Calculated properties

LuTiNO2 (No. 74); DFT (r2SCAN); hole mass (harmonic mean over directions) 0.314 m_e; median energy of the optical transitions 4.873 eV
Mn3MoO6 (No. 148); MACE-MPA-0 (machine-learned potential); bulk modulus 131 GPa